Simulation summary

(11-20) SnGaBaH surface (No. 156), 9.0 Å film | HISS+SOC | calculated Eg^dir 0.918 eV
Sn2TeSe6 (No. 12), two-dimensional structure, 2 layers | HSE06+D3 | ionization potential (IP) 5.8 eV
Cs2MgCrH6 (P-3m1) | LAK | ΔEf -0.3 eV atom⁻¹
(10-10) EuMg2 surface (No. 194), 16.2 Å film | GGA-PBEsol | electronic DOS in a window of about ±0.2 eV centered on the Fermi energy 1.181 states/eV per atom | spin polarization ratio near the Fermi energy 27.97 % | highest spin magnetic moment among all atomic sites 7.094 Bohr magnetons